Ag2Co2AlGaO6 [Pmm2] (NM calculation) was studied in rev-vdW-DF2 (remark: doubtful: it includes the strain energy of another functional's geometry), where its total energy with respect to the ferromagnetically initialised solution equals 279.3 meV per Co atom.
spherocobaltite (CoCO3) (NM calculation) was studied in PBE, where its total energy with respect to the ferromagnetically initialised solution equals 675.4 meV per Co atom.
Sr2Co2O5 [P4/mmm] (NM calculation) was studied in PBEsol (remark: doubtful: it includes the strain energy of another functional's geometry), where its total energy with respect to the ferromagnetically initialised solution equals 487.4 meV per Co atom.
Within PBEsol, fcc Co (collinear AFM, moments changing sign from one (111) plane to the next) (remark: doubtful) is found to have a total energy with respect to the ferromagnetically initialised solution of 130.2 meV per Co atom.